Mo(CO)₆ on Mo(110) with 4.6 preadsorbed NH per nm² (A = 1.75 nm²) was studied in rev-vdW-DF2, where its shortest bond from adsorbate Mo to surface Mo equals 2.89 angstrom, its minimum bond length from adsorbed-species carbon to surface molybdenum equals 2.15 angstrom, its minimum bond length from adsorbed-species oxygen to surface molybdenum equals 2.10 angstrom, its longest intra-adsorbate Mo-C bond length equals 2.20 angstrom and its longest intra-adsorbate C-O bond length equals 1.37 angstrom.